Calculated properties

Formula; Case; Method; Remark; Result
loss of one H atom from adsorbed CH₃CH(CH₃)NC(CH₃)NC(CH₂)CH₂ to the Cu(111) surface, leaving CH₃CH(CH₂)NC(CH₃)NC(CH₂)CH₂* and H*; -; rev-vdW-DF2; this method missed its lab check; activation barrier from the adsorbed reactant 1.42 eV
the reaction RuO2* → RuO* + O* on Ru(0001) precovered with 3.9 C per nm²; 1.02 nm² cell; r2SCAN+rVV10//rev-vdW-DF2; "the same calculation in rev-vdW-DF2 missed its lab check on clean surfaces' barriers; the search may have missed a lower arrangement of the layer"; activation barrier from the adsorbed reactant 0.40 eV
loss of one Cl atom from adsorbed BHCl₂ to the Mo(321) surface, leaving BHCl* and Cl*; -; rev-vdW-DF2; this method missed its lab check; "activation barrier from the adsorbed reactant 0.07 eV; energy of the transition state relative to the gas-phase reactant -2.45 eV"
reaction Ti(N(CH3)2)2Cl2* → Ti(N(CH3)2)2Cl* + Cl* on N/Ti-terminated TiN(100); -; RPBE//rev-vdW-DF2; -; "activation barrier from the adsorbed reactant 1.03 eV; energy of the transition state relative to the gas-phase reactant 0.38 eV"
splitting of surface-bound OH into hydrogen and oxygen adatoms on the Si-terminated (021) face of TiSi₂ in the C49 structure (a axis shortest, b axis longest); -; optB88-vdW//rev-vdW-DF2; the same calculation in rev-vdW-DF2 missed its lab check; activation barrier from the adsorbed reactant 0.84 eV
dissociation of adsorbed SiH₂N(CH₃)₂ into adsorbed SiHN(CH₃)₂ and H on Ni/Si-terminated NiSi(010) (b < a < c setting); -; r2SCAN+rVV10//rev-vdW-DF2; the same calculation in rev-vdW-DF2 missed its lab check; activation barrier from the adsorbed reactant 0.17 eV
loss of one I atom from adsorbed CH₃I to the Ir(111) surface, leaving CH₃* and I*; -; rev-vdW-DF2; this method missed its lab check; "activation barrier from the adsorbed reactant 0.51 eV; energy of the transition state relative to the gas-phase reactant -0.55 eV"
Al(CH₃)Cl₂* → AlCl₂* + CH₃* on Rh(211); -; r2SCAN+rVV10//rev-vdW-DF2; "the same calculation in rev-vdW-DF2 missed its lab check; the slab's lower magnetic state isn't used"; "activation barrier from the adsorbed reactant 0.07 eV; energy of the transition state relative to the gas-phase reactant -3.23 eV"
the reaction CH3F* → CH3* + F* on Si-terminated NbSi2(10-12); -; r2SCAN+rVV10//rev-vdW-DF2; "the same calculation in rev-vdW-DF2 missed its lab check; a structure isn't fully relaxed"; "activation barrier from the adsorbed reactant 0.78 eV; energy of the transition state relative to the gas-phase reactant 0.49 eV"
cyclo[C(CH)CCHCHCH]* → cyclo[C(C)CCHCHCH]* + H* on Al/Sc-terminated Al₃Sc(111); -; RPBE//rev-vdW-DF2; -; activation barrier from the adsorbed reactant 1.36 eV
the reaction AlH(CH3)2I* → AlH(CH3)2* + I* on Al-terminated θ-CuAl2(001); -; rev-vdW-DF2; "this method missed its lab check; the top lies below the separated reactants or products"; activation barrier from the adsorbed reactant -0.01 eV
reaction W((CH3)3CN)(N(CH3)2)* → W((CH3)3CN)* + N(CH3)2* on Si-terminated tetragonal WSi2(112); -; RPBE//rev-vdW-DF2; -; activation barrier from the adsorbed reactant 0.27 eV
the reaction chain-C6* → CCCCC* + C* on Al-terminated Al3Ti(110); chain-C6: a chain of bare carbon atoms; rev-vdW-DF2; "this method missed its lab check; the barrier may be too low, as DFT didn't follow the whole path"; activation barrier from the adsorbed reactant 1.26 eV
loss of one H atom from adsorbed PH₂ to the Al/Ir-terminated IrAl(110) surface, leaving PH* and H*; -; RPBE//rev-vdW-DF2; the saddle is mainly another motion than the bond's breaking; activation barrier from the adsorbed reactant 0.74 eV